First-principles data

[RPBE] Zn substituting for Al at the Σ3 (111)[1-10] symmetric tilt grain boundary in IrAl with the CsCl structure, solute coverage of one atom per 0.62 nm² (remark: not checked against measurements): E_seg at the most stable segregation site, relative to a substitutional site in bulk IrAl (negative if bound) = 0.14 eV